Simulation summary

SevenNet-0 (machine-learned potential) predicts that an aluminum atom occupying a germanium lattice site in β-MoGe$_{2}$ (space group No. 139) (substituted fraction x = 1/18) has a substitution energy of -0.67 eV.
rev-vdW-DF2 gives a zirconium atom occupying a strontium lattice site in Sr$_{2}$SnO$_{4}$ (space group No. 64) (substituted fraction x = 1/8) (remark: doubtful: it includes the strain energy of another functional's geometry) a substitution energy of -0.29 eV.